Calculated properties

HSE06 gives PdTa (No. 129) (geometry optimized at the r²SCAN level) an average Fermi velocity of 7.12 ×10⁵ m/s. r²SCAN gives Ti3Rh2In3 (P-62m) (r2SCAN structure) an average Fermi velocity of 3.36 ×10⁵ m/s. PBEsol gives Tl2Hg2Ba (No. 136) (geometry optimized at the r²SCAN level) an average Fermi velocity of 4.77 ×10⁵ m/s. PBEsol predicts that YCo2B2 (I4/mmm) (r2SCAN structure) has an average Fermi velocity of 5.33 ×10⁵ m/s. PBEsol predicts that Hg2Pt (No. 123) (geometry optimized at the r²SCAN level) (remark: the lattice has imaginary phonons at 295 K in one or more functionals) has an average Fermi velocity of 10.9 ×10⁵ m/s. r2SCAN+SOC predicts that L11 silver antimony telluride (geometry optimized at the r²SCAN level) (remark: without dispersion, so weakly bound layers or chains may lie too far apart; the lattice has imaginary phonons at 295 K in one or more functionals) has an average Fermi velocity of 5.42 ×10⁵ m/s. r2SCAN+SOC gives YSn2 (Cmcm) (r2SCAN structure, axes c < a < b) an average Fermi velocity of 8.21 ×10⁵ m/s. r²SCAN gives jacutingaite (Pt2HgSe3) (geometry optimized at the r²SCAN level) an average Fermi velocity of 5.23 ×10⁵ m/s. PBEsol predicts that SnAuLa (No. 186) (geometry optimized at the r²SCAN level) (remark: its Fermi surface is small, so slight doping could change this greatly) has an average Fermi velocity of 3.91 ×10⁵ m/s. r2SCAN+SOC predicts that TaNiB (Cmcm) (r2SCAN structure, axes c < a < b) has an average Fermi velocity of 4.22 ×10⁵ m/s. PBEsol gives Bi5HfLa3 (No. 193) (geometry optimized at the r²SCAN level) (remark: without dispersion, so weakly bound layers or chains may lie too far apart) an average Fermi velocity of 6.77 ×10⁵ m/s. r²SCAN predicts that TiP-type hafnium phosphide (geometry optimized at the r²SCAN level) has an average Fermi velocity of 5.80 ×10⁵ m/s. r2SCAN+SOC gives Nb7As4 (No. 12) (crystal structure from r²SCAN, cell edges b, c, a in order of increasing length) an average Fermi velocity of 3.00 ×10⁵ m/s. PBEsol gives Ni3Sb (No. 59) (DFT-r2SCAN optimised structure, a0 < c0 < b0) an average Fermi velocity of 4.20 ×10⁵ m/s. PBEsol gives Ir5Mg2B2As (No. 127) (geometry optimized at the r²SCAN level) an average Fermi velocity of 6.08 ×10⁵ m/s. r²SCAN predicts that delta-Ni3Nb (DFT-r2SCAN optimised structure, a0 < c0 < b0) has an average Fermi velocity of 3.33 ×10⁵ m/s.